Task: estimate the ωB97M-V result for the gas-phase reaction SiH3(SiMe3) → SiH2 + SiHMe3 (remark: this method missed its lab check; the saddle lies below the separated products).
Answer: H_TS − H_reactants at 298 K, single step 155.2 kJ/mol, single-step Gibbs free energy barrier at 298 K and 1 bar 155 kJ/mol, single-step Gibbs free energy barrier at 500 K and 1 bar 155 kJ/mol, single-step Gibbs free energy barrier at 700 K and 1 bar 156 kJ/mol and S_TS − S_reactants at 298 K and 1 bar, single step 1 J/(mol K)

Task: estimate the PBE0-D3(BJ) result for the gas-phase reaction CH3N(CH3)CHO → HN(CH3)2 + CO (remark: the same calculation in ωB97M-V missed its lab check on main-group barriers).
Answer: transition-state enthalpy relative to reactants at 298 K, one step 339.1 kJ/mol and transition-state entropy relative to reactants at 298 K and 1 bar, one step 13 J/(mol K)

Q: What does r2SCAN-D4//ωB97X-D3(BJ) give for the gas-phase reaction of RhCl(CO) with H2 giving the oxidative-addition product RhH2Cl(CO) (remark: the same calculation in ωB97M-V missed its lab check on activation energies)?
A: The activation enthalpy ΔH‡ at 298 K for the triplet pathway from isolated reactants is 69.8 kJ/mol.

Q: What does r2SCAN-D4//PBE0-D3(BJ) give for the gas-phase reaction GeCl3(OtBu) → GeCl3(OH) + Me2C=CH2 (remark: not checked against measurements)?
A: The H_TS − H_reactants at 298 K, single step is 173.3 kJ/mol.

Q: What does ωB97M-V//PBE0-D3(BJ) give for the gas-phase reaction Ge(nPr)4 → GeH(nPr)3 + propene (remark: not checked against measurements)?
A: The H_TS − H_reactants at 298 K, single step is 356.2 kJ/mol, the single-step Gibbs free energy barrier at 298 K and 1 bar is 357 kJ/mol, the single-step Gibbs free energy barrier at 500 K and 1 bar is 355 kJ/mol and the single-step Gibbs free energy barrier at 700 K and 1 bar is 352 kJ/mol.

Q: What does PW6B95-D3(BJ)//ωB97X-D3(BJ) give for the gas-phase reaction Ru(tmm)(CO)2 + Si(OOH)(OSiH3)3 → RuH(OOSi(OSiH3)3)(tmm)(CO)2 (second reactant: a molecular model of a hydroperoxide; surface modeled: silica; tmm: trimethylenemethane) (remark: not checked against measurements)?
A: The enthalpy of activation at 298 K (singlet pathway, from separated reactants) is 56.5 kJ/mol.

Q: What does ωB97M(2)//PBE0-D3(BJ) give for the gas-phase reaction InCl2(OEt) → InHCl2 + MeCHO (remark: not checked against measurements)?
A: The H_TS − H_reactants at 298 K, single step is 120.4 kJ/mol.

Task: estimate the ωB97M-V//PBE0-D3(BJ) result for the gas-phase reaction PF3 + NH3 → PF2(NH2) + HF (remark: not checked against measurements; the barrier from the reactants' complex may be much higher).
Answer: ΔH^‡ at 298 K for one step, referenced to isolated reactants 109.4 kJ/mol, ΔG‡ (298 K, 1 bar), one step, relative to separated reactants 152 kJ/mol, ΔG‡ (500 K, 1 bar), one step, relative to separated reactants 182 kJ/mol and ΔG‡ (700 K, 1 bar), one step, relative to separated reactants 210 kJ/mol

Q: What does ωB97M(2)//PBE0-D3(BJ) give for the gas-phase reaction GeCl3(NHEt) → GeCl3(NH2) + C2H4 (remark: not checked against measurements)?
A: The H_TS − H_reactants at 298 K, single step is 303.2 kJ/mol.

Task: estimate the r2SCAN-D4//ωB97X-D3(BJ) result for Ir(CH2CHCH2)(CO)3 + HCl → IrCl(CO)3 + CH3CHCH2 (gas-phase protonolysis) (remark: the same calculation in ωB97M-V missed its lab check on activation energies; part of the path wasn't followed, so the barrier may be higher).
Answer: enthalpy of activation at 298 K (singlet pathway, from separated reactants) 15.5 kJ/mol

Task: estimate the PBE0-D3(BJ) result for the gas-phase reaction AsH2Et → AsH3 + C2H4 (remark: not checked against measurements).
Answer: H_TS − H_reactants at 298 K, single step 256.4 kJ/mol and S_TS − S_reactants at 298 K and 1 bar, single step 3 J/(mol K)

Q: What does CCSD(T)//PBE0-D3(BJ) give for the gas-phase reaction SiH3Et → SiH4 + C2H4 (remark: not checked against measurements)?
A: The H_TS − H_reactants at 298 K, single step is 335.4 kJ/mol.

Task: estimate the PBE0-D3(BJ) result for the gas-phase reaction TiBr4 + H2 → TiHBr3 + HBr (remark: not checked against measurements; the saddle lies below the separated products).
Answer: ΔH^‡ at 298 K for one step, referenced to isolated reactants 163.7 kJ/mol and Eyring activation entropy of one step at 298 K and 1 bar, with separated reactants as reference -98 J/(mol K)

Q: What does rev-vdW-DF2//PBE0-D3(BJ) give for the gas-phase reaction SiH3Cl → SiHCl + H2 (remark: the same calculation in ωB97M-V missed its lab check on main-group barriers)?
A: The transition-state enthalpy relative to reactants at 298 K, one step is 229.9 kJ/mol.

Task: estimate the ωB97M-V//PBE0-D3(BJ) result for the gas-phase reaction SiH2Cl2 + NH3 → SiHCl2(NH2) + H2 (remark: not checked against measurements; the barrier from the reactants' complex may be much higher).
Answer: ΔH^‡ at 298 K for one step, referenced to isolated reactants 144.6 kJ/mol, ΔG‡ (298 K, 1 bar), one step, relative to separated reactants 187 kJ/mol, ΔG‡ (500 K, 1 bar), one step, relative to separated reactants 216 kJ/mol and ΔG‡ (700 K, 1 bar), one step, relative to separated reactants 245 kJ/mol

Task: estimate the ωB97M-V//ωB97X-D3(BJ) result for TiBr4 + HI → TiBr3I + HBr (gas-phase protonolysis) (remark: this method missed its lab check on activation energies).
Answer: enthalpy of activation at 298 K (singlet pathway, from separated reactants) 72.7 kJ/mol

Task: estimate the PW6B95-D3(BJ)//ωB97X-D3(BJ) result for the gas-phase reaction MoH2Cp2 + SiH3NHSiH3 → MoH(N(SiH3)2)Cp2 + H2 (second reactant: a molecular model of an imide bridge; surface modeled: silicon nitride) (remark: not checked against measurements).
Answer: enthalpy of activation at 298 K (singlet pathway, from separated reactants) 209.1 kJ/mol

Q: What does ωB97M-V give for the gas-phase reaction In(OiPr) → InH + Me2CO (remark: not checked against measurements; the saddle lies below the separated products)?
A: The H_TS − H_reactants at 298 K, single step is 115.9 kJ/mol, the single-step Gibbs free energy barrier at 298 K and 1 bar is 121 kJ/mol, the single-step Gibbs free energy barrier at 500 K and 1 bar is 123 kJ/mol, the single-step Gibbs free energy barrier at 700 K and 1 bar is 125 kJ/mol and the S_TS − S_reactants at 298 K and 1 bar, single step is -17 J/(mol K).

Task: estimate the r2SCAN-D4//ωB97X-D3(BJ) result for the gas-phase reaction Ru(C2H5)Cp(CO)2 + SiH(NH2)3 → RuHCp(CO)2 + Si(NH2)3(CH2CH3) (second reactant: a molecular model of a hydride on nitride; surface modeled: silicon nitride) (remark: not checked against measurements; part of the path wasn't followed, so the barrier may be higher).
Answer: enthalpy of activation at 298 K (singlet pathway, from separated reactants) 157.8 kJ/mol

Q: What does ωB97M-V//PBE0-D3(BJ) give for the gas-phase reaction SiH3Me + H2O → SiH2Me(OH) + H2 (remark: not checked against measurements; the barrier from the reactants' complex may be much higher)?
A: The ΔH^‡ at 298 K for one step, referenced to isolated reactants is 148.5 kJ/mol, the ΔG‡ (298 K, 1 bar), one step, relative to separated reactants is 188 kJ/mol, the ΔG‡ (500 K, 1 bar), one step, relative to separated reactants is 216 kJ/mol and the ΔG‡ (700 K, 1 bar), one step, relative to separated reactants is 243 kJ/mol.

Q: What does r2SCAN-D4//PBE0-D3(BJ) give for the gas-phase reaction Sc(iPr)3 → ScH(iPr)2 + propene (remark: not checked against measurements; the saddle lies below the separated products)?
A: The H_TS − H_reactants at 298 K, single step is 62.6 kJ/mol.

Q: What does PBE0-D3(BJ)//ωB97X-D3(BJ) give for the gas-phase ligand exchange Pt(acac)2 + AlH3 → PtH(acac) + AlH2(acac) (acac: acetylacetonate) (remark: not checked against measurements; a far lower saddle may exist)?
A: The enthalpy of activation at 298 K (singlet pathway, from separated reactants) is -23.7 kJ/mol.

Q: What does PBE0-D3(BJ) give for the gas-phase reaction Nb(NtBu)(OiPr)3 → Nb(NtBu)(OH)(OiPr)2 + propene (remark: not checked against measurements)?
A: The H_TS − H_reactants at 298 K, single step is 256.8 kJ/mol and the S_TS − S_reactants at 298 K and 1 bar, single step is 18 J/(mol K).

Task: estimate the PW6B95-D3(BJ)//ωB97X-D3(BJ) result for the addition reaction WOCl4 + NH3 → W(NH2)(OH)Cl4 in the gas phase (remark: not checked against measurements).
Answer: enthalpy of activation at 298 K (singlet pathway, from separated reactants) 119.8 kJ/mol

Q: What does CCSD(T)//PBE0-D3(BJ) give for the gas-phase reaction BH2(OEt) → BH3 + MeCHO (remark: not checked against measurements; the saddle lies below the separated products)?
A: The H_TS − H_reactants at 298 K, single step is 209.3 kJ/mol.

Task: estimate the PBE0-D3(BJ) result for the gas-phase reaction SnH3Et → SnH4 + C2H4 (remark: not checked against measurements).
Answer: H_TS − H_reactants at 298 K, single step 342.0 kJ/mol and S_TS − S_reactants at 298 K and 1 bar, single step -6 J/(mol K)

Task: estimate the r2SCAN-D4//ωB97X-D3(BJ) result for the gas-phase reaction HfCpCl3 + cyclo[OSiH2OSiH2OSiH2OSiH2] → Hf(OSiH2OSiH2OSiH2OSiH2(cyclo[CHCHCHCHCH]))Cl3 (second reactant: a molecular model of a siloxane ring of four Si; surface modeled: silica) (remark: not checked against measurements; another of the model's groups binds in the highest saddle, which may lie too low).
Answer: enthalpy of activation at 298 K (singlet pathway, from separated reactants) 162.4 kJ/mol

Q: What does r2SCAN-D4//ωB97X-D3(BJ) give for the addition reaction WOF4 + SiH4 → WH(SiH3O)F4 in the gas phase (remark: not checked against measurements)?
A: The enthalpy of activation at 298 K (singlet pathway, from separated reactants) is 97.3 kJ/mol.

Q: What does r2SCAN-D4//ωB97X-D3(BJ) give for the vapor-phase conversion of Co(CH2CHCH2)(CO)3 and SiH2Cl2 into CoCl(CO)3 and SiH2ClCH2CHCH2 by exchange of ligands (remark: not checked against measurements)?
A: The activation enthalpy ΔH‡ at 298 K for the triplet pathway from isolated reactants is 177.2 kJ/mol.

Q: What does r2SCAN-D4//ωB97X-D3(BJ) give for the gas-phase protolysis Co(acac)2 + HCl → Co(acac)Cl + Hacac (Hacac: acetylacetone (enol), acac: acetylacetonate) (remark: the same calculation in ωB97M-V missed its lab check on activation energies; the saddle lies below the separated products)?
A: The enthalpic barrier on the quartet potential energy surface at 298 K with respect to infinitely separated reactants is -2.3 kJ/mol.

Task: estimate the ωB97M-V//PBE0-D3(BJ) result for the gas-phase reaction Sb(NMe2)3 + H2O → Sb(NMe2)2(OH) + HNMe2 (remark: not checked against measurements; the barrier from the reactants' complex may be much higher).
Answer: ΔH^‡ at 298 K for one step, referenced to isolated reactants 21.9 kJ/mol, ΔG‡ (298 K, 1 bar), one step, relative to separated reactants 68 kJ/mol, ΔG‡ (500 K, 1 bar), one step, relative to separated reactants 99 kJ/mol and ΔG‡ (700 K, 1 bar), one step, relative to separated reactants 129 kJ/mol

Task: estimate the PBE0-D3(BJ)//ωB97X-D3(BJ) result for the vapor-phase conversion of SiH2Cl2 and Zn(C2H5)2 into SiHCl2CH2CH3 and ZnH(C2H5) by exchange of ligands (remark: not checked against measurements).
Answer: enthalpy of activation at 298 K (singlet pathway, from separated reactants) 85.7 kJ/mol